Formula & System & Functional & Remark & Result \\
\hline
Si vacancy near the interface of SiO₂ on the (1-100) face of 4H-SiC & at a depth of 3.7 Å in the 4H-SiC from interface 1, site bound to 4 C & HISS & one site in one model; the defect moves or rebonds away from this site; the same calculation in HSE06 missed its lab check & U_eff (q = +1) 0.92 eV; U_eff (q = 0) -0.23 eV; U_eff (q = -1) 0.69 eV \\
hydrogen interstitial near the heterointerface of an amorphous HfO₂ film on amorphous SiO₂ & 1.8 Å deep in the amorphous HfO₂ measured from interface #1, number of bonds: 1 to O for charge +1 e, 2 to Hf for charge -1 e & r2SCAN & one site in one model; the H stays a proton, with its electrons on the stack's own atoms; not converged with the cell's size; its depth differs with its charge; the same calculation in HSE06 missed its lab check & U_eff (q = 0) -1.90 eV \\